Simulation summary

IrHg7Cu16Si8Te24S8 in Cm, no. 8 was studied in r2SCAN+rVV10, where its volume equals 24.9 Å³/atom.
Within r2SCAN, MnNiLiO4 in Imma, no. 74 is found to have a net moment of 0.14 μB/atom.
trigonal iron thiogallate was studied in HSE06, where its computed least direct gap equals 1.89 eV.
Within HSEsol, Al8Cu4Ag3TlTe16 in P1, no. 1 (non-spin-polarized) is found to have a density of 5.50 g/cm³.